First-principles data

crystal; system; theory; remark; log10 of the equilibrium fractional coverage by the intact molecule, ignoring reactions (250 °C)
amorphous SiO2 with 4.1 OH per nm²; "tricarbonyl(2,3-dimethylbutadiene)ruthenium adsorbed on a full inhibitor layer of (dimethylamino)trimethylsilane (bound by SiMe3(NMe2) + H* → SiC3H9* + C2H7N; 2.8 per nm²), 1.45 nm² cell, gas at 10 Pa"; transition-state theory on ωB97M-V//r²SCAN+rVV10; "not checked against measurements; one patch of a glass that a learned potential made; the slab has a lower form; with estimated vibrations"; -9.2
NH₂/NH-terminated amorphous Si₃N₄ (4.3 NH₂/nm², 4.3 NH/nm²); "tetrakis(dimethylamido)hafnium adsorbed on a full inhibitor layer of methanesulfonic acid (bound by MeSO3H + NH2* → CH3SO3* + NH3; 3.4 per nm²), surface cell area 1.16 nm², p = 10 Pa"; transition-state theory on HSE06-D3(BJ)//r²SCAN+rVV10; "not checked against measurements; one patch of a glass that a learned potential made; the slab has a lower form; with estimated vibrations"; -11.9